Calculated properties

tetragonal MgYZn$_2$Hg [I$\bar{4}$m2]
functional: SCAN
remark: doubtful: it includes the strain energy of another functional's geometry
ΔH$_f$: -0.4 eV atom⁻¹

rhombohedral Cd$_5$SSe$_2$Te$_2$ [R3m]
functional: r²SCAN
ΔH$_f$: -0.5 eV atom⁻¹

RhCu2 [I4/mmm]
functional: HSE06
ΔH$_f$: 0.1 eV atom⁻¹

orthorhombic Cd$_4$SnS$_3$Se$_2$ [Imm2]
functional: HSE06
ΔH$_f$: -0.6 eV atom⁻¹

monoclinic AlSn$_2$GeC$_3$N [Pm]
functional: GGA-PBEsol
ΔH$_f$: 0.2 eV atom⁻¹

hexagonal YCuP [P$\bar{6}$m2]
functional: r²SCAN
ΔH$_f$: -1.2 eV atom⁻¹

tetragonal Na$_2$TlNbO$_4$ [I$\bar{4}$2m]
functional: MACE-MPA-0 (machine-learned potential)
remark: doubtful: it relaxed to a cell whose proportions differ from the given one's by over 8%
ΔH$_f$: -2.1 eV atom⁻¹

cubic In$_3$Zn [Pm$\bar{3}$m]
functional: r2SCAN+D3(BJ)-ATM
ΔH$_f$: 0.1 eV atom⁻¹

orthorhombic Ta$_2$WB$_4$ [Immm]
functional: r²SCAN
ΔH$_f$: -0.6 eV atom⁻¹

cubic MgTi$_2$Ir [Fm$\bar{3}$m]
functional: optPBE-vdW
ΔH$_f$: -0.4 eV atom⁻¹

tetragonal K$_2$PCl$_5$ [I4mm]
functional: HSE06
remark: doubtful: it includes the strain energy of another functional's geometry
ΔH$_f$: -1.3 eV atom⁻¹

Y2Au3Si [R-3m]
functional: PET-OMat-S (machine-learned potential)
ΔH$_f$: -0.6 eV atom⁻¹

Pd3Au3Cu3InSn2 [P-1]
functional: PET-MAD-S 1.6 (machine-learned potential)
ΔH$_f$: -0.2 eV atom⁻¹

trigonal Ta$_3$NbTi$_2$C$_6$ [P3m1]
functional: OFR2
ΔH$_f$: -0.9 eV atom⁻¹

trigonal VTaCN [P31m]
functional: r²SCAN
ΔH$_f$: -0.7 eV atom⁻¹

Cd6HgTe7 [R3m]
functional: r²SCAN
ΔH$_f$: -0.5 eV atom⁻¹